Calculated properties

[DD-PBE0 on HSE06 geometries] C in Fd-3m, Mg on C's site next to S on C's site, charge -1, spin 1/2, about Cs symmetry, nucleus: S with 3 C at 1.71 to 1.84 Å and 1 Mg at 2.12 Å, part of the defect and with the most spin (remark: this charge is never the stable one; probably depends on the cell's size; the isotropic part lacks core polarization): ³³S hfcc a_iso = 21.8 MHz, anisotropic ³³S hyperfine parameter b (A∥ = a + 2b) = 23.0 MHz
[r2SCAN on HSE06 geometries] β-gallia in C2/m, (Fe(Ga) + Zn(Ga)) complex, charge 0, spin 2, on the Ga site with 4 O at a mean 1.84 Å and the Ga site with 6 O at a mean 2.00 Å, about C1 symmetry, nucleus: Ga with 6 O at 1.92 to 2.06 Å, 3.07 Å from the atom with the most spin (remark: the isotropic part lacks core polarization; in a test radical the isotropic part was over 25% off the all-electron value): isotropic hf interaction constant a of ⁶⁹Ga = 10.9 MHz, anisotropic part (A∥ − a_iso)/2 of the ⁶⁹Ga hyperfine interaction = 1.23 MHz